Computed values

| Compound | Symmetry | System | Method | Shortest Cl-Cu distance [Å] | Displacement of Cl off the lattice site [Å] |
|---|---|---|---|---|---|
| copper | Fm3̄m | Ti_Cu–Cl_Cu defect pair, supercell of 108 sites, pair distance 4.58 Å, ideal sites 4.37 Å apart, 2 shared host neighbours | DFT (r2SCAN) | 2.48 | 0.19 |